DFT results

ScIrO4 in P21/c
functional: r2SCAN meta-GGA
remark: may be too low, without LO-TO splitting
largest phonon frequency in the Brillouin zone: 709 cm^-1

F4PbPd in I4/mcm, No. 140
functional: r2SCAN meta-GGA
static relative permittivity: 12.7

ZrTiSnO6 in P42nm
functional: r2SCAN meta-GGA
remark: signs depend on the cell's orientation
piezoelectric charge coefficient d15: -2.0 pC/N
piezoelectric charge coefficient d31: -1.4 pC/N
piezoelectric charge coefficient d33: 0.4 pC/N

CaCs4F12Ni3 in R-3m, No. 166, at T = 300 K
functional: r2SCAN+U
ω at 50% κph accumulation: 38 cm^-1
ω at 90% κph accumulation: 229 cm^-1